formula; symmetry; method; direct contribution to the absorption coefficient at 589 nm [per μm]
BaIrO5; P-1, No. 2; r2SCAN shifted to the HSE06 gap; 30
IrF4; P21/c, No. 14; r2SCAN+rVV10 shifted to the HSE06 gap; 33
Cu2FeF6; P21/c, No. 14; r2SCAN+U shifted to the HSE06 gap; 0.00
Na8Cu5O10; Cm; r2SCAN shifted to the HSE06 gap; 36